Simulation summary

At the revTPSS level, Zr2WTi2C5 in R3m (+1% uniaxial deformation along [0001]) shows an average DOS within approximately ±0.2 eV of the Fermi level of 0.245 states/eV per atom.

At the mBEEF level, Pd2Ga in I4/mcm shows an average DOS within approximately ±0.2 eV of the Fermi level of 0.370 states/eV per atom.

According to DFT-PBEsol, Pt2AuSn4 in R-3m has an average DOS within approximately ±0.2 eV of the Fermi level of 0.321 states/eV per atom.

At the OFR2 level, BaGe2 in P6/mmm shows an average DOS within approximately ±0.2 eV of the Fermi level of 0.475 states/eV per atom.

At the TM level, CsTlRuBr6 in F-43m shows an average DOS within approximately ±0.2 eV of the Fermi level of 0.694 states/eV per atom, a spin polarization ratio near the Fermi energy of -100 % and a maximum atom-resolved spin moment of 1.391 μ_B.

According to DFT-HSE06, Sr2In2Bi in Cmmm has an average DOS within approximately ±0.2 eV of the Fermi level of 0.377 states/eV per atom.

According to DFT-PBEsol, Mo2Ru3IrCo2 in Pmm2 has an average DOS within approximately ±0.2 eV of the Fermi level of 0.787 states/eV per atom.

At the AM05 level, HfZr2Ag in P4/mmm (+2% biaxial strain in the (110) plane, other dimensions held) shows an average DOS within approximately ±0.2 eV of the Fermi level of 0.891 states/eV per atom and a Fermi velocity averaged over the Fermi surface of 2.616 10⁵ m/s.

According to DFT-PBEsol, Mo4NiGaC2 in P-6m2 (in the V4NiGaC2 lattice) has an average DOS within approximately ±0.2 eV of the Fermi level of 0.819 states/eV per atom.

According to DFT-r2SCAN, PtPdSi2 in P2_1/m has an average DOS within approximately ±0.2 eV of the Fermi level of 0.229 states/eV per atom.

At the DFT-PBEsol level, BaBiS3 in Pm-3m shows an average DOS within approximately ±0.2 eV of the Fermi level of 0.534 states/eV per atom, a VRH shear modulus G of 25.38 GPa, a Hill Young's modulus EH of 65.47 GPa, a second-order elastic constant C11 of 114.9 GPa, a second-order elastic constant C12 of 20.40 GPa and a second-order elastic constant C44 of 16.30 GPa.

At the vdW-DF-cx level, PdPtTi2 in Pm (on the lattice of NiPdTi2) shows an average DOS within approximately ±0.2 eV of the Fermi level of 0.935 states/eV per atom and a Fermi velocity averaged over the Fermi surface of 3.171 10⁵ m/s.

According to WC, PaAsSe in P4/nmm has an average DOS within approximately ±0.2 eV of the Fermi level of 1.558 states/eV per atom and a maximum atom-resolved spin moment of 0.272 μ_B.

At the DFT-HSE06 level, Pd2CuGa in P4/mmm (-1.6% biaxial strain in the (001) plane) shows an average DOS within approximately ±0.2 eV of the Fermi level of 0.152 states/eV per atom, an elastic strain energy of 4.405 meV per atom and a mean in-plane stress σ∥ (positive = tensile) of -3.102 GPa.

At the mBEEF level, BaAg2ZnSb in Imm2 shows an average DOS within approximately ±0.2 eV of the Fermi level of 0.290 states/eV per atom.

According to DFT-r2SCAN, SrAlB2O6 in R-3 has an average DOS within approximately ±0.2 eV of the Fermi level of 0.753 states/eV per atom.

According to DFT-r2SCAN, Ba2SrRuS6 in I4/m (remark: doubtful: the average over energy may be far from the value at the Fermi level itself, and can even change the other way) has an average DOS within approximately ±0.2 eV of the Fermi level of 0.403 states/eV per atom.

According to r2SCAN+rVV10, CdI2-type HfTe2 has an average DOS within approximately ±0.2 eV of the Fermi level of 0.166 states/eV per atom and a Fermi velocity averaged over the Fermi surface of 3.700 10⁵ m/s.

According to BEEF-vdW, In2S in C2/m has an average DOS within approximately ±0.2 eV of the Fermi level of 0.200 states/eV per atom.

At the DFT-HSE06 level, Ti4O5 in I4/m (-2% (100) biaxial strain) shows an average DOS within approximately ±0.2 eV of the Fermi level of 0.304 states/eV per atom, an elastic strain energy of -3.865 meV per atom and a mean in-plane stress σ∥ (positive = tensile) of -2.680 GPa.

According to DFT-PBEsol, RhCo6Pd in P-6m2 has an average DOS within approximately ±0.2 eV of the Fermi level of 0.693 states/eV per atom, a spin polarization ratio near the Fermi energy of -50.43 % and a maximum atom-resolved spin moment of 1.809 μ_B.

According to SCAN, cubic BaNbO3 has an average DOS within approximately ±0.2 eV of the Fermi level of 0.258 states/eV per atom.

At the AM05 level, Pt2Si3 in P63/mmc (at 8 GPa) shows an average DOS within approximately ±0.2 eV of the Fermi level of 0.262 states/eV per atom.

According to vdW-DF-C09, SrRhNiBiSb in P4/nmm has an average DOS within approximately ±0.2 eV of the Fermi level of 0.727 states/eV per atom.

At the DFT-PBEsol level, Rh4NiCu in P3m1 (-2.4% uniaxial strain along [0001]) shows an average DOS within approximately ±0.2 eV of the Fermi level of 1.509 states/eV per atom, a spin polarization ratio near the Fermi energy of -2.29 %, a maximum atom-resolved spin moment of 0.667 μ_B, an elastic strain energy of 7.244 meV per atom and a uniaxial normal stress (compression negative) of -7.486 GPa.

At the vdW-DF-C09 level, Ta2WB6 in R-3m shows an average DOS within approximately ±0.2 eV of the Fermi level of 0.362 states/eV per atom.

According to DFT-PBEsol, PtZn2Ge in P6_3/mmc ((0001) in-plane biaxial strain of +3%, no out-of-plane cell relaxation) has an average DOS within approximately ±0.2 eV of the Fermi level of 0.181 states/eV per atom, an elastic strain energy of 28.26 meV per atom and a mean in-plane stress σ∥ (positive = tensile) of 8.926 GPa.

At the r2SCAN+D3(BJ) level, AlSe2 in P-3m1 shows an average DOS within approximately ±0.2 eV of the Fermi level of 0.623 states/eV per atom, a Fermi velocity averaged over the Fermi surface of 5.429 10⁵ m/s and an energy difference ΔE with respect to the P1 phase of 110.2 meV per atom.

At the BEEF-vdW level, Ni4AuIn in C2/m (at 5 GPa) shows an average DOS within approximately ±0.2 eV of the Fermi level of 1.268 states/eV per atom.

At the DFT-HSE06 level, BaIr2BAs in I4mm shows an average DOS within approximately ±0.2 eV of the Fermi level of 0.213 states/eV per atom.

According to DFT-PBEsol, GaBiSe2 in R-3m (in the GaBiTe2 lattice) has an average DOS within approximately ±0.2 eV of the Fermi level of 0.020 states/eV per atom.

According to DFT-r2SCAN, BaYCu2Ga2 in P-3m1 (+2.4% uniaxial strain along [1-100]) has an average DOS within approximately ±0.2 eV of the Fermi level of 0.608 states/eV per atom, an elastic strain energy of 2.799 meV per atom and a uniaxial normal stress (compression negative) of 1.634 GPa.